| formula | symmetry | case | method | remark | result |
|---|---|---|---|---|---|
| ZnAgSr | P6̄2m, hexagonal | - | GGA-PBEsol | without LO-TO splitting | ω_max(Γ) 147 cm^-1 |
| rutile VO₂ | P4₂/mnm, tetragonal | -1.5% uniaxial deformation along [110] | BEEF-vdW | - | net magnetization 0.33 Bohr magnetons per atom |
| Gd2MoO6 | I-42m | - | mBEEF | - | hole effective mass (harmonic mean over directions) 2.302 m0; maximum spin magnetic moment on a single atom 6.826 Bohr magnetons |
| HoSCl | Pmmn | - | CHGNet 0.3.0+D3(BJ) (machine-learned potential) | - | bulk modulus K 22 GPa |
| Au₄NbCd₃ | P4/mmm, tetragonal | using the Mg₃NbAu₄ cell parameters | PET-MAD-S 1.6 (machine-learned potential) | - | GH 25.71 GPa; Young's modulus E in the Hill approximation 72.97 GPa; C11 159.7 GPa; C12 138.6 GPa; C13 151.9 GPa; C33 162.3 GPa |
| Mo₂WTiSi₂Ge₆ | Imm2, orthorhombic | - | MACE-MPA-0 (machine-learned potential) | - | bulk modulus K 157 GPa |
| CrAu2 | Pnma | at 12 GPa | GGA-PBEsol | - | length of lattice vector a 4.805 angstrom; b-axis lattice constant 4.548 angstrom; c-axis lattice parameter 8.255 angstrom; density ρ 16.42 g/cm³; average nearest-neighbor distance ⟨dNN⟩ 2.713 angstrom; shortest Au nearest-neighbour distance 2.694 angstrom |
| Ga₆TeSe₂S₃ | P3m1, trigonal | +0.5% uniaxial deformation along [11̄00] | rev-vdW-DF2 | - | total energy per atom referenced to zero strain 0.128 meV/atom; tension-positive uniaxial stress 0.419 GPa |
| CuCo₂Ti₃ | P4/mmm, tetragonal | +1.5% shear deformation between [001] and [100] | HSEsol | - | density of states within about 0.2 eV of the Fermi energy 0.844 states/eV per atom; total energy per atom referenced to zero strain 0.496 meV/atom; tangential stress 0.796 GPa |
| AlInAs₂ | P3m1, trigonal | using the GaAlAs₂ cell parameters | HSE | - | calculated minimum direct energy gap 1.502 eV |
| HfZr2S4Se2 | P-3m1 | - | DFT-LDA | - | optical absorption threshold at 10 per micron 1.352 eV; R at 589 nm 42.42 %; index of refraction n for 589 nm light 3.090; imaginary part of the refractive index at 589 nm 2.176; index of refraction n for 193 nm light 1.680; imaginary part of the refractive index at 193 nm 1.869 |
| GaLa₂Te | R3̄m, rhombohedral | - | r²SCAN | - | length of lattice vector a 4.379 angstrom; c-axis lattice parameter 23.85 angstrom; density ρ 5.975 g/cm³; average nearest-neighbor distance ⟨dNN⟩ 3.189 angstrom |
| Al₅Ni₂Lu | Immm, orthorhombic | - | SCAN+rVV10 | - | density of states within about 0.2 eV of the Fermi energy 0.278 states/eV per atom |
| SnPd₂SbBi₂ | Cm, monoclinic | - | BEEF-vdW | doubtful | density of states within about 0.2 eV of the Fermi energy 0.523 states/eV per atom |
| CrC₂ | P6/mmm, hexagonal | using the CrB₂ cell parameters | PBEsol+SOC | - | density of states within about 0.2 eV of the Fermi energy 0.631 states/eV per atom; maximum spin magnetic moment on a single atom 2.042 Bohr magnetons; highest atom-resolved orbital moment mL in absolute value 0.027 Bohr magnetons |
| Zn2Hg4SSe5 | P3m1 | - | r²SCAN | - | volume 26.7 Å^3/atom |
| IrW₄MoTa₆ | Imm2, orthorhombic | - | HSE | - | volume 16.6 Å^3/atom |
| K2LiGaF6 | Fm-3m | at 7.5 GPa | vdW-DF3-opt2 | - | average electron effective mass 0.72 m0 |
| hexagonal ZrO | P6̄2m, hexagonal | +1.5% biaxial strain parallel to (0001) | HSE | - | calculated energy gap 0.00 eV |
| Pb2HgSSe2 | Cmc21 | - | SevenNet-l3i5 (machine-learned potential) | - | bulk modulus K 20 GPa |
| Ir₂MnGe | Fm3̄m, cubic | - | optB88-vdW+SOC | - | net magnetization 1.17 Bohr magnetons per atom |
| BiSbSe₃ | Cc, monoclinic | - | GGA-PBEsol | doubtful: the gap is so narrow that the bands may be inverted | average electron effective mass 0.50 m0 |
| Cu4In2SnSb | Pm | - | r²SCAN | - | ΔHf 0.06 eV per atom |
| rocksalt InTe | - | +1.2% uniaxial deformation along [111] | r2SCAN-L | - | density of states within about 0.2 eV of the Fermi energy 0.529 states/eV per atom; ⟨vF⟩ 8.523 10⁵ m/s; total energy per atom referenced to zero strain 0.248 meV/atom; tension-positive uniaxial stress 0.486 GPa |
| Sr₃BaO₃ | Ima2, orthorhombic | - | r²SCAN | doubtful | hole effective mass (harmonic mean over directions) 1.174 m0 |
| MgHfO3 | P4mm | - | PBE0 | - | calculated energy gap 4.22 eV |
| GaZnAu₆ | Cmmm, orthorhombic | +2.25% shear deformation between [010] and [100] | BEEF-vdW | - | density of states within about 0.2 eV of the Fermi energy 0.308 states/eV per atom; total energy per atom referenced to zero strain 0.852 meV/atom; tangential stress 0.640 GPa |
| SnCo₂Cr | Fm3̄m, cubic | - | GGA-PBEsol | - | density of states within about 0.2 eV of the Fermi energy 0.639 states/eV per atom; ⟨vF⟩ 1.777 10⁵ m/s; spin polarization P close to the Fermi level 94.43 %; GH 82.01 GPa; Young's modulus E in the Hill approximation 216.5 GPa; C11 260.6 GPa |
| Ga₃PAs₂ | C2/m, monoclinic | ordered C2/m structure with 50% unlike-atom pairs | PET-OMat-S (machine-learned potential) | doubtful | energy measured from that of the C2/m ordering with an unlike-pair fraction of 56% -1.616 meV/atom |
| Pd₂B | P6₃/mmc, hexagonal | - | HSE | - | density of states within about 0.2 eV of the Fermi energy 0.458 states/eV per atom |
| Sn₇Ge₅Si₂ | Cm, monoclinic | - | GGA-PBEsol | - | calculated energy gap 0.00 eV |
| BiAg₂SbO₄ | C2, monoclinic | - | r²SCAN | doubtful: two programs disagree under PBEsol | hole effective mass (harmonic mean over directions) 1.878 m0 |